Computed values

r²SCAN predicts that diffusion of the interstitial H along the Σ5 (310)[001] symmetric tilt grain boundary in fluorite NiSi2 (remark: not checked against measurements) has a diffusion barrier along [001] of 0.74 eV, a diffusion barrier along [13̄0] of 0.71 eV, a migration barrier along the easiest direction, referenced to bulk of 0.44 eV and a migration barrier in the easiest direction minus the bulk's, plus the segregation energy of -0.82 eV.

r²SCAN gives diffusion of the pair of substitutional Ta and a vacancy on Si sites along the (114)[1-10] symmetric tilt grain boundary in C11b MoSi2 (remark: not checked against measurements) a diffusion barrier along [221̄] of 5.30 eV.

GGA-PBEsol gives diffusion of the Si vacancy along the coincidence interface of Si-terminated NiSi2(111) with O-terminated α-quartz SiO2(0001) (near-coincidence 7:4 cell, rotated through 19.1°, SiO₂ layer under 2.4% and 2.4% in-plane strain) (remark: the same calculation in r2SCAN missed its lab check; an idealized interface) a diffusion barrier along [1̄01] of 1.48 eV, a diffusion barrier along [12̄1] of 1.48 eV, a migration barrier along the easiest direction, referenced to bulk of 0.23 eV and a migration barrier in the easiest direction minus the bulk's, plus the segregation energy of 0.37 eV.

RPBE gives diffusion of the pair of substitutional Ti and a vacancy on Si sites along the (211) twin boundary in C11b WSi2 (remark: not checked against measurements) a diffusion barrier along [12̄0] of 2.76 eV, a diffusion barrier along [215̄] of 3.15 eV and a migration barrier along the easiest direction, referenced to bulk of 1.58 eV.

RPBE on r²SCAN geometries gives interstitial silicon diffusion in MoP in P6̄m2 (remark: not checked against measurements) a diffusion barrier along [001] of 0.84 eV, an Em (3D) of 1.16 eV and a dissolution energy of Si at the rate-limiting saddle point (reference: bulk silicon) of 5.45 eV.

PBEsol on r²SCAN geometries predicts that vacancy-mediated yttrium diffusion in Ta₂C in P3̄m1 (substitutional on the Ta site, paired with V_Ta) (remark: not checked against measurements; activation energies built on it missed their lab check) has an in-plane migration barrier, (001) plane of 4.20 eV, an upper bound on the migration barrier for three-dimensional diffusion of 6.43 eV and a highest saddle-point energy for solute jumps, relative to the most stable solute–vacancy pair of 3.07 eV.

RPBE gives interstitial H hopping along the Σ3 (112)[11̄0] symmetric tilt grain boundary in RuAl with the CsCl structure (remark: not checked against measurements) a diffusion barrier along [11̄0] of 0.48 eV, a diffusion barrier along [111̄] of 0.52 eV, a migration barrier along the easiest direction, referenced to bulk of 0.29 eV and a migration barrier in the easiest direction minus the bulk's, plus the segregation energy of -0.01 eV.

RPBE gives diffusion of the interstitial O along the coincidence interface of RuAl(110) with Ta-terminated WC-type TaN(0001) (near-coincidence 6:10 cell, rotated through 24.7°, TaN layer under 1.6% and -0.5% in-plane strain) (remark: the same calculation in r2SCAN missed its lab check; an idealized interface) a diffusion barrier along [001] of 1.53 eV, a diffusion barrier along [11̄0] of 1.68 eV, a migration barrier along the easiest direction, referenced to bulk of 0.28 eV and a migration barrier in the easiest direction minus the bulk's, plus the segregation energy of -1.45 eV.

GGA-PBEsol gives diffusion of the Ti vacancy along the Σ13 (510)[001] symmetric tilt grain boundary in rock-salt TiN (remark: not checked against measurements) a diffusion barrier along [001] of 2.98 eV, a diffusion barrier along [15̄0] of 3.82 eV, a migration barrier along the easiest direction, referenced to bulk of -1.04 eV and a migration barrier in the easiest direction minus the bulk's, plus the segregation energy of -1.50 eV.

RPBE on r²SCAN geometries predicts that Ag migration by the vacancy mechanism in NbSi2 in P6222 (on Si's site, paired with a vacancy of Si) (remark: not checked against measurements; activation energies built on it missed their lab check) has a diffusion barrier along [001] of 0.89 eV, an upper bound on the migration barrier for three-dimensional diffusion of 1.12 eV and a highest saddle-point energy for solute jumps, relative to the most stable solute–vacancy pair of 0.47 eV.

r²SCAN gives vacancy-mediated platinum diffusion in Al₃Ru₂ in I4/mmm (substitutional on the Ru site, paired with V_Ru) (remark: not checked against measurements; an upper bound; activation energies built on it missed their lab check) an in-plane migration barrier, (001) plane of 3.42 eV, an upper bound on the migration barrier for three-dimensional diffusion of 6.95 eV and a highest saddle-point energy for solute jumps, relative to the most stable solute–vacancy pair of 3.12 eV.

r²SCAN predicts that interstitial silicon diffusion in Nb₄N₃ in I4/mmm (remark: not checked against measurements) has an in-plane migration barrier, (001) plane of 3.30 eV, an upper bound on the migration barrier for three-dimensional diffusion of 3.90 eV and a dissolution energy of Si at the rate-limiting saddle point (reference: bulk silicon) of 6.53 eV.